Task: estimate the r²SCAN+D3(BJ) result for the orthorhombic perovskite VCaO3 (100) surface (10.6 Å film).
Answer: magnetization M 0.2 μ_B/atom

Task: estimate the DFT (PBEsol) result for the rhombohedral NdOF (0001) surface (13.0 Å film).
Answer: magnetization M 1.0 μ_B/atom

Q: What does DFT (PBEsol) give for MgZr3Co4 (space group C2/m)?
A: The magnetization M is 0.2 μ_B/atom.

Q: What does r2SCAN meta-GGA give for SnMn3C (space group Cmcm, No. 63)?
A: The magnetization M is 1.8 μ_B/atom.
In the lab, SnMn3C (perovskite, Pm-3m) shows a saturation moment per atom of 0.42 μB (ferromagnetic, per Mn atom).

Q: What does HISS give for the beta-CrRbCl3 (100) surface (space group C2/m, No. 12) (6.0 Å film) (remark: not the ground state)?
A: The magnetization M is 0.8 μ_B/atom.

Q: What does optPBE-vdW give for the Co3U2Si (10-10) surface (space group P63/mmc, No. 194) (8.7 Å film)?
A: The magnetization M is 0.2 μ_B/atom.

Task: estimate the r2SCAN meta-GGA result for the GaCrTaC (11-20) surface (space group P-3m1, No. 164) (4.5 Å film) (remark: doubtful: the cell's symmetry or starting geometry may have kept it from a lower structure).
Answer: magnetization M 0.2 μ_B/atom

Task: estimate the r2SCAN meta-GGA result for the CoIrHfSc (110) surface (space group F-43m, No. 216) (6.7 Å film).
Answer: magnetization M 0.2 μ_B/atom

Task: estimate the r2SCAN meta-GGA result for the NiSrF4 (010) surface (space group Cmc21, No. 36) (14.3 Å film) (remark: not the ground state).
Answer: magnetization M 0.3 μ_B/atom

Q: What does optB88-vdW give for Cr3Co (space group Pm-3n)?
A: The magnetization M is 0.3 μ_B/atom.

Q: What does HSE06 hybrid DFT give for ZnPdSm (space group P-62m, No. 189)?
A: The magnetization M is 2.0 μ_B/atom.

Task: estimate the HSE06 hybrid DFT result for Ni3Co2 (space group C2/m, No. 12) (remark: doubtful: the cell isn't fully relaxed).
Answer: magnetization M 1.3 μ_B/atom

Task: estimate the WC result for TaWNb2Co6Al6 (space group I4mm).
Answer: magnetization M 0.1 μ_B/atom

Task: estimate the HSE06 hybrid DFT result for the (11-20) surface of CoCuSn2 (space group P-6m2) (8.0 Å film).
Answer: magnetization M 0.4 μ_B/atom

Q: What does rSCAN give for MnZnGa4O8 (space group F-43m)?
A: The magnetization M is 0.4 μ_B/atom.

Task: estimate the AM05 result for the (111) surface of L12 CrPt3 (space group Pm-3m) (8.9 Å film).
Answer: magnetization M 0.7 μ_B/atom